Calculated properties

3C-SiC (space group F-43m), O on C's site, 3C polytype, charge +1, spin 1/2, about Td symmetry, nucleus: C with 4 Si at 1.88 to 1.89 Å, 3.59 Å from the atom with the most spin, mean of 6 alike | r2SCAN on HSE06 geometries (remark: the cell is far too small for this state; in a test radical the isotropic part was over 25% off the all-electron value) | ¹³C Fermi contact term a: 16.9 MHz | axial component b of the carbon-13 hyperfine tensor (A∥ = a + 2b): -0.03 MHz